DFT results

| formula | symmetry | system | theory | longest distance from Se to its first shell of neighbours [Å] | strain normal to the (100) plane [%] |
|---|---|---|---|---|---|
| Sn2S3Se | Pm | +1% biaxial strain in the (100) plane | PBE+D3(BJ) | 2.702 | -0.998 |